{"compound": "zinc-blende GaAs", "space_group": "F-43m", "system": "S on As's site next to a vacancy of As, net spin 0 μB at charge 0 and 1 μB at charge -1", "method": "HISS", "remark": "the same atoms are lower as another defect; it has rearranged away from the named sites; one vibration describes it poorly; other motions may carry the capture; such barriers missed their lab check, and real ones can be far lower", "Marcus capture barrier (hole capture at charge -1) [eV]": 0.01}
{"compound": "diamond cubic Si", "space_group": "Fd-3m", "system": "Pt on Si's site next to interstitial C, net spin 1 μB at charge +1 and 0 μB at charge 0, in a metastable form at charge 0", "method": "HSE06", "remark": "the same atoms are lower as another defect; a lower electronic state was found; such barriers missed their lab check, and real ones can be far lower", "Marcus capture barrier (electron capture at charge +1) [eV]": 1.16, "classical capture barrier from the configuration-coordinate curves (hole capture at charge 0) [eV]": 0.31, "Marcus capture barrier (hole capture at charge 0) [eV]": 0.30}
{"compound": "rock salt MgO", "system": "N dopant on an O site (N(O)), net magnetization 2 μB (q = +1), 1 μB (q = 0)", "method": "DD-r2SCAN", "remark": "such barriers missed their lab check, and real ones can be far lower", "Marcus capture barrier (hole capture at charge 0) [eV]": 0.13}
{"compound": "baddeleyite-type HfO₂", "system": "Si–Si complex (Si(Hf)–Si(Hf)), net magnetization 1 μB (q = +1), 0 μB (q = 0)", "method": "HSE06", "remark": "from an extrapolated curve; such barriers missed their lab check, and real ones can be far lower", "Marcus capture barrier (electron capture at charge +1) [eV]": 1.75}
{"compound": "bixbyite In2O3", "space_group": "Ia-3", "system": "Mn on In's site, on the In site with 6 O neighbours at a mean 2.18 Å, net spin 3 μB at charge +1 and 4 μB at charge 0, in a metastable form at charge 0", "method": "r²SCAN", "remark": "one charge would lose its carrier to a band; from an extrapolated curve; such barriers missed their lab check, and real ones can be far lower", "Marcus capture barrier (electron capture at charge +1) [eV]": 0.34}
{"compound": "rutile TiO2", "space_group": "P42/mnm", "system": "Ni on Ti's site, net spin 0 μB at charge 0 and 1 μB at charge -1", "method": "HISS", "remark": "the same atoms are lower as another defect; the spin is unsure; a lower electronic state was found; depends on the cell's size; such barriers missed their lab check, and real ones can be far lower", "Marcus capture barrier (electron capture at charge 0) [eV]": 1.23}
{"compound": "4H-SiC", "system": "C–F complex (C(Si)–F(C)), Si_h–C_k site pair, total magnetization 0 μ_B (q = +1) and 1 μ_B (q = 0)", "method": "DD-r2SCAN", "remark": "may be a broken-symmetry spin state; the carrier changes its orbital on the way; one vibration describes it poorly; such barriers missed their lab check, and real ones can be far lower", "Marcus capture barrier (hole capture at charge 0) [eV]": 0.59}
{"compound": "ordered Hf₀.₅Zr₀.₅O₂", "space_group": "Pc", "system": "vacancy–vacancy complex (V(O)–V(Zr)), O site, CN = 1 Hf + 2 Zr, ⟨d⟩ = 2.11 Å, M = 0 μB (q = 0) and 1 μB (q = -1)", "method": "DD-r2SCAN", "remark": "one charge is never the lowest (negative U); the carrier changes its orbital on the way; from an extrapolated curve; such barriers missed their lab check, and real ones can be far lower", "Marcus capture barrier (electron capture at charge 0) [eV]": 0.04}
{"compound": "wurtzite AlN", "space_group": "P63mc", "system": "As on Al's site, net spin 0 μB at charge +2 and 1 μB at charge +1", "method": "r²SCAN", "remark": "one charge is never the lowest (negative U); such barriers missed their lab check, and real ones can be far lower", "Marcus capture barrier (electron capture at charge +2) [eV]": 0.10, "classical capture barrier from the configuration-coordinate curves (hole capture at charge +1) [eV]": 0.51, "Marcus capture barrier (hole capture at charge +1) [eV]": 0.44}